Computed values

rVV10 run on 6R-TaSe2, hafnium incorporated on the tantalum sublattice (HfTa) (site 2 of 2), x_Hf = 25% finished: near-Fermi-level density of states (DOS, window half-width ≈ 0.4 eV) = 0.532 states/eV per atom
DFT-HSE06 run on hexagonal AlGa2N2P in P63mc finished: near-Fermi-level density of states (DOS, window half-width ≈ 0.4 eV) = 0.027 states/eV per atom, polycrystalline shear modulus in the Voigt-Reuss-Hill approximation = 81.08 GPa, Hill Young's modulus EH = 204.5 GPa, single-crystal elastic constant C11 = 251.3 GPa, single-crystal elastic constant C12 = 88.46 GPa, single-crystal elastic constant C13 = 75.39 GPa
LAK run on rhombohedral Cr3Nb2Si in R-3m, neutral chromium on the silicon site (CrSi), 24 atoms per supercell finished: near-Fermi-level density of states (DOS, window half-width ≈ 0.4 eV) = 0.662 states/eV per atom
DFT-PBEsol run on FeIr7 in I4/mmm, Cu substituting for Fe, 1 in 4 finished: near-Fermi-level density of states (DOS, window half-width ≈ 0.4 eV) = 0.976 states/eV per atom, spin polarization around the Fermi energy = 3.37 %, cell spin magnetic moment = 3.836 μB, largest single-site spin moment (m_max) = 2.781 μB
DFT-r2SCAN run on rhombohedral PbY13As7Sb7 in R3 finished: near-Fermi-level density of states (DOS, window half-width ≈ 0.4 eV) = 0.204 states/eV per atom
rVV10 run on ZrSe3 in P21/m, Mg substituting for Se (site 1 of 3), 1 in 24 finished: near-Fermi-level density of states (DOS, window half-width ≈ 0.4 eV) = 0.132 states/eV per atom
r2SCAN+D3(BJ) run on trigonal Nb2TiPtS8 in P3m1, zirconium incorporated on the niobium sublattice (ZrNb) (site 2 of 2), 1 out of 8 finished: near-Fermi-level density of states (DOS, window half-width ≈ 0.4 eV) = 0.341 states/eV per atom
DFT-HSE06 run on cubic Fe4LaSr3O12 in Im-3m, neutral vacancy on the oxygen sublattice (VO), 40 atoms per supercell finished: near-Fermi-level density of states (DOS, window half-width ≈ 0.4 eV) = 0.056 states/eV per atom, spin polarization around the Fermi energy = 99.86 %, largest single-site spin moment (m_max) = 3.932 μB
r2SCAN+rVV10 run on Mo3Ir in Pm-3n, Pb substituting for Ir, 1 in 8 finished: near-Fermi-level density of states (DOS, window half-width ≈ 0.4 eV) = 0.979 states/eV per atom
r2SCAN+D3(BJ) run on 2H-NbSe2, nitrogen incorporated on the selenium sublattice (NSe), 1 out of 16 (remark: doubtful: the cells may differ in a second way, such as a distortion that only some of them made, so their differences needn't come from the stated change) finished: near-Fermi-level density of states (DOS, window half-width ≈ 0.4 eV) = 0.645 states/eV per atom
DFT-r2SCAN run on tetragonal Mg2Sr2SiGe in P4mm, neutral interstitial nitrogen atom (N_i), 24 atoms per supercell finished: near-Fermi-level density of states (DOS, window half-width ≈ 0.4 eV) = 0.246 states/eV per atom
optB88-vdW run on rhombohedral InAgSe2 in R-3m, zinc incorporated on the silver sublattice (ZnAg), 1 out of 7 finished: near-Fermi-level density of states (DOS, window half-width ≈ 0.4 eV) = 0.289 states/eV per atom
HSE12 run on tetragonal Co2CaSi2N in I4/mmm, phosphorus incorporated on the nitrogen sublattice (PN), 1 out of 5 finished: near-Fermi-level density of states (DOS, window half-width ≈ 0.4 eV) = 0.253 states/eV per atom
HSE12s run on Sc2CuAl in P4/mmm, neutral Al vacancy, 32-atom cell finished: near-Fermi-level density of states (DOS, window half-width ≈ 0.4 eV) = 0.561 states/eV per atom
AM05 run on monoclinic NiPd5 in C2/m finished: near-Fermi-level density of states (DOS, window half-width ≈ 0.4 eV) = 1.610 states/eV per atom, spin polarization around the Fermi energy = -36.65 %, largest single-site spin moment (m_max) = 0.962 μB
optB88-vdW run on cubic PdLaSi in P213 finished: near-Fermi-level density of states (DOS, window half-width ≈ 0.4 eV) = 0.562 states/eV per atom